We ran transition-state theory on optB88-vdW//r²SCAN+rVV10 on the reaction triazole → C2H2N3* + H* (by N-H scission, opening one of the surface's Si-O bonds; triazole = 1,2,4-triazole) on amorphous SiO2 with 4.1×10¹⁴ OH/cm² (in-plane cell area 1.45 nm², pressure of the gas 10 Pa) (remark: r2SCAN+rVV10 missed its lab check on sticking probabilities; one patch of a glass that a learned potential made; the slab has a lower form; with estimated vibrations) and found that its log10[k(250 °C)/s⁻¹] for the adsorbed precursor state reacting is -3.6.

When the reaction [C11H19O2]* + Mo(CO)6 → [C11H19O2]Mo(CO)5* + CO at a full inhibitor layer of 2,2,6,6-tetramethyl-3,5-heptanedione (enol) (bound by Hthd + NH2* → C11H19O2* + NH3; 1.7 per nm²), less one molecule per cell, on a-Si3N4 slab terminated by NH2 (4.3 nm⁻²) and NH (4.3 nm⁻²) (in-plane cell area 1.16 nm², pressure of the gas 10 Pa) is calculated with transition-state theory on rev-vdW-DF2//r²SCAN+rVV10 (remark: not checked against measurements; its edge-sharing tetrahedra may be unusually reactive; one patch of a glass that a learned potential made; the reference layer relaxed to a lower form; the slab has a lower form; with estimated vibrations), the log10[k(250 °C)/s⁻¹] for the adsorbed precursor state reacting is -3.3.

We ran transition-state theory on rev-vdW-DF2//r²SCAN+rVV10 on the reaction O-[C3H9Si]* + Hf(NMe2)4 → O-Hf(NMe2)3* + [C3H9Si]NMe2 (Hf(NMe2)4 = tetrakis(dimethylamido)hafnium) at a full inhibitor layer of (diethylamino)trimethylsilane (bound by SiMe3(NEt2) + H* → SiC3H9* + C4H11N; 2.5 per nm²) on amorphous HfO2 with 6.7 OH per nm² (1.19 nm² cell, gas at 10 Pa) (remark: not checked against measurements; an unconfirmed saddle; one patch of a glass that a learned potential made; other bonds change too; with estimated vibrations) and found that its log10[k(250 °C)/s⁻¹] for the adsorbed precursor state reacting is -10.3.

When the reaction MoOF4 → MoOF3* + F* at a full inhibitor layer of acetic acid (bound by AcOH + OH* → C2H3O2* + H2O; 5.4 per nm²), less one molecule per cell, on amorphous Al2O3 with 7.2×10¹⁴ OH/cm² (in-plane cell area 1.11 nm², pressure of the gas 10 Pa) is calculated with transition-state theory on HSE06-D3(BJ)//r²SCAN+rVV10 (remark: not checked against measurements; one patch of a glass that a learned potential made; the reference layer relaxed to a lower form; the slab has a lower form; with estimated vibrations), the log10[k(400 °C)/s⁻¹] for the adsorbed precursor state reacting is 2.9.